{"formula": "Bi4Te3Se3", "sg": "R3m", "xc": "vdW-DF-cx", "calculated density [g/cm³]": 7.78, "decomposition energy (negative if stable) [meV atom⁻¹]": 1}
{"formula": "K₂Cu(C₂H₃O₂N₃)₂·4H₂O", "sg": "P2₁/c, monoclinic", "xc": "r2SCAN meta-GGA", "calculated density [g/cm³]": 1.99, "decomposition energy (negative if stable) [meV atom⁻¹]": 48, "atomisation energy per atom [eV per atom]": 4.25}